Calculated properties

r2SCAN meta-GGA gives ZrZnIn in Amm2 an energy above hull of 43 meV/atom.
r2SCAN meta-GGA predicts that Nb3Mn8Fe in P3m1 has an energy above hull of 78 meV/atom.
r2SCAN meta-GGA gives LiRhP4O12 in C2/c an energy above hull of 6 meV/atom.
r2SCAN meta-GGA predicts that Ti3TaMn8 in P3m1 has an energy above hull of 2 meV/atom.
r2SCAN meta-GGA gives ZrP5 in P21/m an energy above hull of 82 meV/atom.
r2SCAN meta-GGA predicts that Fe5O8 in C2/m has an energy above hull of 50 meV/atom and a density of 4.98 g/cm³.
r2SCAN+rVV10 predicts that RbLi2AcI6 in R-3 has an energy above hull of 74 meV/atom.
r2SCAN meta-GGA gives Mn2FeIr in I4/mmm an energy above hull of 82 meV/atom.